{"compound": "CsTlClF2", "space_group": "Imm2", "method": "DFT-PBEsol", "electron effective mass m* [m_0]": 0.59}
{"compound": "6H-SiC", "space_group": "P63mc", "system": "+2% biaxial strain in the (0001) plane", "method": "HSE06@PBE", "calculated E_gap [eV]": 2.8, "experiment": "unstrained SiC (6H, P63mc): band gap 2.86 eV (300 K)"}
{"compound": "Mg2Zn2S3Se", "space_group": "P3m1", "system": "-1.6% biaxial strain in the (0001) plane", "method": "DFT-PBEsol", "static relative permittivity": 8}
{"compound": "HfGe2SiO8", "space_group": "Pmmm", "system": "on the lattice of HfSn2SiO8", "method": "mBJ", "calculated direct band gap [eV]": 2.135}
{"compound": "TaCuS2", "space_group": "P63mc", "system": "+3% biaxial strain in the (0001) plane, other dimensions held", "method": "DFT-PBE", "average nearest-neighbour interatomic distance [Å]": 2.354, "shortest S nearest-neighbour distance [Å]": 2.250, "maximum first-shell bond length around sulfur [Å]": 2.559}
{"compound": "MoTiS4", "space_group": "Cmmm", "method": "DFT-r2SCAN", "electronic density of states near the Fermi level (within about 0.2 eV) [states/eV per atom]": 0.700}
{"compound": "CuIn2Sn2", "space_group": "C2/c", "system": "-0.5% biaxial strain in the (100) plane", "method": "SevenNet-l3i5 (machine-learned potential)", "average volume per atom [A^3/atom]": 24}
{"compound": "BaCrSb₂", "space_group": "I4/mmm", "method": "DFT-PBE", "remark": "not the ground state", "ΔHf [eV per atom]": -0.4}
{"compound": "CuAu-ordered Ga₀.₅Al₀.₅N", "space_group": "P4̄m2", "system": "-3% [001] uniaxial strain", "method": "DFT-r2SCAN", "total energy per atom referenced to zero strain [meV/atom]": 5.221, "uniaxial stress (tension positive) [GPa]": -5.018}
{"compound": "ordered Ga₀.₇₅Al₀.₂₅N", "space_group": "P3m1", "method": "DFT-PBEsol", "electron effective mass m* [m_0]": 0.22}
{"compound": "BiSb₃S₆", "system": "ultrathin sheet", "method": "revPBE", "electron affinity (EA) [eV]": 4.9}
{"compound": "ordered W₀.₅Mo₀.₅O₂", "system": "ultrathin sheet", "method": "DFT-PBEsol", "electron affinity (EA) [eV]": 5.4}